Simulation summary

Crystal; Space group; Case; Theory; Remark; Result
orthorhombic Ti2TaP; Cmcm; -; DFT (r2SCAN); -; volume 15.4 Å³/atom
monoclinic Hf2NbTe6; C2/m; -; optB88-vdW; -; density of states within about 0.4 eV of the Fermi level 0.506 states/eV per atom
monoclinic CaBi2O4; C2/m; (001) slab, 18.3 Å film; WC; doubtful: it includes the strain energy of another functional's geometry; surface energy 0.33 J/m2
triclinic In3Ga4As2Sb5; P1; germanium substitutional on arsenic (next to 3 Ga and 1 In), 1 in 4; hybrid DFT (HSE06); doubtful; substitution energy 1.12 eV
hexagonal Sc3GaO; P6_3/mmc; neutral gallium monovacancy, 30-atom cell; vdW-DF3-opt2; -; density of states within about 0.4 eV of the Fermi level 0.969 states/eV per atom
tetragonal Ag8Ga; I4/mmm; neutral silver monovacancy (next to 10 Ag and 2 Ga), 27-atom cell; DFT (r2SCAN); -; "mean outward shift of the defect site's first shell of neighbours -0.045 Å; largest shift of a host atom 0.108 Å"
triclinic SnGe7SeTe7; P1; neutral germanium monovacancy (site 6 of 7), 32-atom cell; hybrid DFT (HSE06); -; "calculated widest gap near the Fermi level 0.256 eV; calculated gap between filled and empty levels 0.000 eV"
orthorhombic Ag6Cu; Fmmm; -; DFT (r2SCAN); -; "lattice constant a 4.103 Å; lattice constant b 4.104 Å; lattice constant c 27.41 Å; density 10.23 g/cm³; mean distance to the nearest neighbour 2.805 Å; mean distance from Cu to its 12 nearest neighbours 2.754 Å"